{"compound": "Mg3(TeO3)2Br2", "space_group": "C2/m", "method": "r2SCAN + spin-orbit coupling", "valence-band spin-splitting energy [meV]": 0.00, "VB spin-splitting coefficient α [eV Å]": 0.00, "energy separation of the spin-split conduction bands [meV]": 0.00, "spin-splitting coefficient αCB [eV Å]": 0.00}
{"compound": "Ba3GaGe3", "space_group": "Imm2", "method": "DFT-r2SCAN", "shortest Ga–Ge bond length [Å]": 2.52, "shortest Ge–Ge bond length [Å]": 2.60, "shortest Ba–Ge bond length [Å]": 3.44, "shortest Ba–Ga bond length [Å]": 3.46}
{"compound": "CsTlF2", "space_group": "C2/m", "method": "DFT-r2SCAN", "calculated direct gap Eg,dir with spin-orbit coupling included [eV]": 4.07}
{"compound": "LaBi5", "space_group": "Cmmm", "method": "r2SCAN+rVV10", "absorption cross section per particle volume (C_abs/V) for a small sphere immersed in water, 400 to 700 nm [μm²/μm³]": 11, "absorption cross section per particle volume (C_abs/V) for a small sphere immersed in water, 700 to 1350 nm [μm²/μm³]": 2.8}
{"compound": "Ba5Zn4In", "space_group": "P4/mmm", "method": "DFT-r2SCAN", "colour parameter L*": 83, "a*": -3, "CIELAB yellow-blue coordinate b*": -2, "chroma C*": 4}
{"compound": "BaRh3Ge2", "space_group": "P6/mmm", "method": "DFT-r2SCAN", "remark": "metallic, and in good metals electrons carry most of the heat", "Pugh's ratio B/G": 1.91, "longitudinal sound velocity vL [km s⁻¹]": 5.08, "shear wave velocity [km s⁻¹]": 2.82, "average elastic wave velocity vm [km s⁻¹]": 3.14, "Debye temperature [K]": 355, "minimal lattice thermal conductivity (k_min) [W m⁻¹ K⁻¹]": 0.86}
{"compound": "C26H24CuF2N4O8", "space_group": "P-1", "method": "DFT-HSE06", "maximum absolute site-projected moment within Cu spheres [Bohr magnetons]": 0.74}
{"compound": "MnNi6Rh", "space_group": "P4/mmm", "method": "DFT-r2SCAN", "absorption cross section per particle volume (C_abs/V) for a small sphere immersed in water, 400 to 700 nm [μm²/μm³]": 13, "absorption cross section per particle volume (C_abs/V) for a small sphere immersed in water, 700 to 1350 nm [μm²/μm³]": 3.6}
{"compound": "In4SnTe7", "space_group": "Pmn2_1", "method": "r2SCAN+rVV10", "Vzz(Sn) [×10²¹ V/m²]": -11.4, "EFG asymmetry (Sn)": 0.70}
{"compound": "UTcNi2", "space_group": "P4/mmm", "method": "DFT-r2SCAN", "mean Bader charge on uranium atoms [e]": 0.99, "mean Bader charge on technetium atoms [e]": -0.27, "mean Bader charge on nickel atoms [e]": -0.36}
{"compound": "Ca2TiIr4Ge3", "space_group": "P-4m2", "method": "DFT-r2SCAN", "interband ε2 at 3 eV": 15, "interband ε2 at 5 eV": 8.1}
{"compound": "C2H10N2Nd2O16S4", "space_group": "P-1", "method": "r2SCAN+rVV10", "remark": "4f levels left out", "energy above the ground-state hull [meV per atom]": 50, "ρ_calc [g/cm³]": 3.31}
{"compound": "RbVBrCl4", "space_group": "C2/m", "method": "DFT-HSE06", "calculated smallest direct gap [eV]": 2.43}
{"compound": "Sc3Pd4Zn4", "space_group": "Immm", "method": "DFT-r2SCAN", "interband ε2 at 0.5 eV": 114, "interband ε2 at 0.75 eV": 79, "interband ε2 at 1 eV": 48, "interband ε2 at 1.25 eV": 32, "interband ε2 at 1.5 eV": 24, "interband ε2 at 2 eV": 16}
{"compound": "C20H16Br2", "space_group": "P-1", "method": "r2SCAN+rVV10", "G-modulus [GPa]": 4.8, "Young's modulus of elasticity [GPa]": 12.6, "ν": 0.32, "ρ_calc [g/cm³]": 1.79, "bulk modulus B [GPa]": 11.3, "universal anisotropy index A^U": 4.6}
{"compound": "Sr4SbAsI2", "space_group": "P2/m", "method": "r2SCAN+rVV10", "occupation n_4p per As atom": 5.0, "centroid of the occupied As 4p PDOS (E_VBM = 0) [eV]": -0.90, "occupation n_5p per I atom": 5.7, "centroid of the occupied I 5p PDOS (E_VBM = 0) [eV]": -4.05}